First-principles data

Q: What does HISS give for O_i in the interface region of Al2O3 on As-terminated In0.5Ga0.5As(001) (0.4 Å into the In0.5Ga0.5As from interface 1, the upper As-terminated (001) face of In0.5Ga0.5As against Al2O3, bonded to 3 Al at charge 0, bonded to 3 Al at charge -2) (remark: one site in one model; the glass itself may hold the carrier; the defect moves or rebonds away from this site; its depth differs with its charge; the same calculation in HSE06 missed its lab check)?
A: The Fermi level position above the In0.5Ga0.5As VBM where the stable charge state changes between -1 and -2 is 0.76 eV.